DFT results

pristine TiN(100) against an amorphous SiO$_2$ surface carrying 4.1 OH groups per nm², initial uptake of MoCl5 after the inhibitor bis(dimethylamino)dimethylsilane (100 Pa; a full layer wherever it stays), gas-phase precursor at a pressure of 10 Pa by transition-state theory on r2SCAN+rVV10 (no better than guessing on published processes) (remark: this method missed its lab check on sticking probabilities; first steps on ideal surfaces, not a film's selectivity; one patch of a glass that a learned potential made; the slab has a lower form; this approach missed its lab check on selectivity) → decades of uptake selectivity, TiN(100) over SiO$_2$, at 250 °C 6.8